O3* → O2* + O* on Rh(111) at an hfac precoverage of 1.3 nm⁻², 1.57 nm² cell, hfac: hexafluoroacetylacetonate by harmonic transition-state theory on r2SCAN+rVV10//rev-vdW-DF2 (remark: the same calculation in rev-vdW-DF2 missed its lab check on clean surfaces' barriers; no saddle, as the path falls straight to the products; the slab's lower magnetic state isn't used; may be too fast, as any rise to the separated fragments isn't counted; a reactant or product has no intact minimum) -> log10 of the backward rate constant in s⁻¹ (300 °C, per site at unit coverages) -9.1
reaction Ir(MeCp)* → Ir(cyclo[C(CH2)CHCHCHCH])* + H* on Ir(100) by harmonic transition-state theory on optB88-vdW//rev-vdW-DF2 (remark: the same calculation in rev-vdW-DF2 missed its lab check on barriers; an adsorbate's ring lies on the surface, and has nearly left its metal; the barrier may be too low, as DFT didn't follow the whole path) -> log10 of the backward rate constant in s⁻¹ (300 °C, per site at unit coverages) 2.6
bond scission step SiH2I2* → SiHI2* + H* on the Ni/Si-terminated (111) facet of NiSi at an initial coverage of 6.9 Cl* per nm², slab cell with a surface area of 1.16 nm² by harmonic transition-state theory on rev-vdW-DF2 (remark: this method missed its lab check on clean surfaces' barriers; the layer rearranges into a higher form than its reference, and a lower one may exist) -> log10 of the backward rate constant in s⁻¹ (300 °C, per site at unit coverages) 9.0
the reaction Si2H6* → SiH3SiH2* + H* on Mo(321) precovered with 7.2 Cl per nm², 1.11 nm² cell by harmonic transition-state theory on r2SCAN+rVV10//rev-vdW-DF2 (remark: the same calculation in rev-vdW-DF2 missed its lab check on clean surfaces' barriers; the layer rearranges into a higher form than its reference, and a lower one may exist; an adsorbate has partly split; an adsorbed state may be short-lived) -> log10 of the backward rate constant in s⁻¹ (300 °C, per site at unit coverages) -1.3